TiRu₂O₆ (P4₂/mnm) by r²SCAN+U -> highest magnetic moment on any atom 0.98 Bohr magnetons, magnetization 0.00 T, magnetic energy difference ΔE = E_other − EFM (lowest-energy other order) -171 meV per magnetic atom
Al₂TiS₄ (P3m1) by r²SCAN+rVV10 -> highest magnetic moment on any atom 0.92 Bohr magnetons, magnetization 0.00 T, unsigned degree of spin polarisation at EF 0.00 %
MnCrOF₂ (P1) by r²SCAN+U -> highest magnetic moment on any atom 4.25 Bohr magnetons, magnetization 0.00 T, magnetic energy difference ΔE = E_other − EFM (lowest-energy other order) -107 meV per magnetic atom
GaCrGeS₅ (Pmn2₁) by r²SCAN+rVV10 -> highest magnetic moment on any atom 2.76 Bohr magnetons, magnetization 0.00 T, magnetic energy difference ΔE = E_other − EFM (lowest-energy other order) -5 meV per magnetic atom